{"formula": "K2MgCoH6", "sg": "P-3m1", "xc": "DFT-HSE06", "density of states within about 0.2 eV of the Fermi level [states/eV per atom]": 0.242, "shear modulus (Hill average) [GPa]": 15.30, "Young's modulus (Hill average) [GPa]": 37.01, "elastic constant C11 [GPa]": 34.45, "elastic constant C12 [GPa]": 11.37, "elastic constant C13 [GPa]": 1.30}
{"formula": "Mo₃As", "sg": "Pm3̄n, #223", "xc": "DFT-PBEsol", "remark": "doubtful", "density of states within about 0.2 eV of the Fermi level [states/eV per atom]": 0.565}
{"formula": "Fe₃Ir₅CoNi", "sg": "Pm, #6", "xc": "TM", "remark": "doubtful: the cells may be in different spin or electronic states, so their differences needn't come from the stated change", "density of states within about 0.2 eV of the Fermi level [states/eV per atom]": 1.074, "spin polarisation near the Fermi level [%]": 0.11, "largest spin moment on one atom [μB]": 2.337}
{"formula": "PtTaS₂Te₂", "sg": "P3m1, #156", "xc": "rev-vdW-DF2", "density of states within about 0.2 eV of the Fermi level [states/eV per atom]": 0.578}
{"formula": "AgCu₇", "sg": "P6̄m2, #187", "case": "P = 3 GPa", "xc": "DFT-r2SCAN", "density of states within about 0.2 eV of the Fermi level [states/eV per atom]": 0.295}
{"formula": "YPd₅Al₂", "sg": "I4/mmm, #139", "case": "P = 10 GPa", "xc": "DFT-r2SCAN", "density of states within about 0.2 eV of the Fermi level [states/eV per atom]": 0.240}
{"formula": "NbSn₂", "sg": "P6₄22, #181", "xc": "DFT-PBEsol", "density of states within about 0.2 eV of the Fermi level [states/eV per atom]": 0.574, "energy relative to the Fddd structure [meV/atom]": 21.34}
{"formula": "YbNiAs", "sg": "P6̄2m, #189", "case": "P = 6 GPa", "xc": "DFT-r2SCAN", "density of states within about 0.2 eV of the Fermi level [states/eV per atom]": 0.503}
{"formula": "Cs2AgSiBr5Cl", "sg": "I4mm", "xc": "OFR2", "density of states within about 0.2 eV of the Fermi level [states/eV per atom]": 0.137}
{"formula": "PbHgSeTe", "sg": "P4mm, #99", "case": "lattice fixed to that of PbSnSeTe", "xc": "DFT (LDA)", "density of states within about 0.2 eV of the Fermi level [states/eV per atom]": 0.577}
{"formula": "ZrNi₃Ge₂Si₂", "sg": "Pm, #6", "xc": "mBEEF", "density of states within about 0.2 eV of the Fermi level [states/eV per atom]": 0.369}
{"formula": "Ga₄NSb₃", "sg": "P3m1, #156", "xc": "DFT-PBEsol", "density of states within about 0.2 eV of the Fermi level [states/eV per atom]": 0.227}
{"formula": "FeCo₂PtN", "sg": "P4/mmm, #123", "case": "(001) in-plane biaxial strain of +2%", "xc": "DFT-PBEsol", "density of states within about 0.2 eV of the Fermi level [states/eV per atom]": 0.911, "spin polarisation near the Fermi level [%]": -64.29, "largest spin moment on one atom [μB]": 2.536, "orbital moment of the most magnetic element [μB]": 0.033, "energy relative to the unstrained cell [meV/atom]": 13.13, "mean in-plane stress, positive in tension [GPa]": 9.342}
{"formula": "TaW₇", "sg": "C2/m, #12", "case": "uniaxial strain ε = +1.6% along [100]", "xc": "DFT-r2SCAN", "density of states within about 0.2 eV of the Fermi level [states/eV per atom]": 0.354, "energy relative to the unstrained cell [meV/atom]": 4.463, "uniaxial stress, positive in tension [GPa]": 5.458}
{"formula": "Hf2ScN", "sg": "P63/mmc", "case": "+1.5% biaxial strain in the (10-10) plane", "xc": "DFT-PBEsol", "density of states within about 0.2 eV of the Fermi level [states/eV per atom]": 1.077, "energy relative to the unstrained cell [meV/atom]": 6.183, "mean in-plane stress, positive in tension [GPa]": 3.789}
{"formula": "A15 V₃Pt", "sg": "Pm3̄n, #223", "case": "(001) in-plane biaxial strain of +2%", "xc": "DFT-r2SCAN", "density of states within about 0.2 eV of the Fermi level [states/eV per atom]": 1.391, "energy relative to the unstrained cell [meV/atom]": 15.38, "mean in-plane stress, positive in tension [GPa]": 8.928}
{"formula": "ZrTe₂", "sg": "R3̄m, #166", "xc": "HSE06+D3(BJ)", "density of states within about 0.2 eV of the Fermi level [states/eV per atom]": 0.139}
{"formula": "LaAuZn₂Si", "sg": "Imm2, #44", "xc": "vdW-DF3-opt1", "density of states within about 0.2 eV of the Fermi level [states/eV per atom]": 0.353}
{"formula": "ordered Sn₂.₅Si₀.₅C₂", "sg": "R3m, #160", "case": "P = 4 GPa", "xc": "r2SCAN+rVV10", "remark": "doubtful: the k-mesh, or the interpolation on it, may be too coarse", "density of states within about 0.2 eV of the Fermi level [states/eV per atom]": 0.344}
{"formula": "ordered W₀.₅Mo₀.₅Pd₂", "sg": "P4/mmm, #123", "xc": "SG4", "density of states within about 0.2 eV of the Fermi level [states/eV per atom]": 0.749}
{"formula": "MgCu3S2TeSe", "sg": "Pm", "xc": "DFT-PBEsol", "density of states within about 0.2 eV of the Fermi level [states/eV per atom]": 0.705}
{"formula": "Ti₄Ru", "sg": "R3̄m, #166", "xc": "DFT (LDA)", "density of states within about 0.2 eV of the Fermi level [states/eV per atom]": 1.054}
{"formula": "Ta₃Ni", "sg": "Pm3̄n, #223", "xc": "DFT-HSE06", "density of states within about 0.2 eV of the Fermi level [states/eV per atom]": 0.677, "shear modulus (Hill average) [GPa]": 102.6, "Young's modulus (Hill average) [GPa]": 265.6, "elastic constant C11 [GPa]": 432.3, "elastic constant C12 [GPa]": 106.8, "elastic constant C44 [GPa]": 74.68}
{"formula": "Mn₆NiBi₂", "sg": "P6̄2m, #189", "xc": "DFT-PBEsol", "remark": "not the ground state", "density of states within about 0.2 eV of the Fermi level [states/eV per atom]": 0.952, "spin polarisation near the Fermi level [%]": -40.23, "shear modulus (Hill average) [GPa]": 23.42, "Young's modulus (Hill average) [GPa]": 62.90, "elastic constant C11 [GPa]": 105.6, "elastic constant C12 [GPa]": 69.20}